First-principles data

t-ZrO2 (101) slab in vacuum (P42/nmc, 6 cation layers), indexed on a 3.6 × 3.6 × 5.2 Å cell, bare, doped with 1 N for O and 1 F for O per 45 Å² cell, dopants in the middle layers; r²SCAN+rVV10 (remark: not checked against measurements); mean cation-only coordination number of N: 4; mean N bond distance: 2.130 Å; average atoms-in-molecules (AIM) charge on nitrogen: -1.66 e; mean cation-only coordination number of F: 4; mean F bond distance: 2.370 Å; average atoms-in-molecules (AIM) charge on fluorine: -0.82 e